Calculated properties

| formula | symmetry | theory | 400–700 nm absorption cross section per volume of a sphere in water in the small-particle limit [μm²/μm³] | 700–1350 nm absorption cross section per volume of a sphere in water in the small-particle limit [μm²/μm³] |
|---|---|---|---|---|
| Mg3Pt2Ag | Cmmm | DFT-r2SCAN | 19 | 3.5 |
| Bi1 In1 Sr4 | Pmmn, orthorhombic | DFT-r2SCAN | 19 | 5.4 |
| In3 Te4 | C2/m, monoclinic | r2SCAN+rVV10 | 13 | 4.7 |
| Ti2WAl | Fm-3m | DFT-r2SCAN | 12 | 3.4 |
| Al12 Ba2 Cu7 | P-6, hexagonal | DFT-r2SCAN | 11 | 3.6 |
| Ag1 Au1 Y2 | P4/mmm, tetragonal | DFT-r2SCAN | 32 | 6.9 |
| Cu1 Ga2 Ni3 | P4/mmm, tetragonal | DFT-r2SCAN | 25 | 5.6 |
| Li2AgAl | F-43m | DFT-r2SCAN | 55 | 1.0 |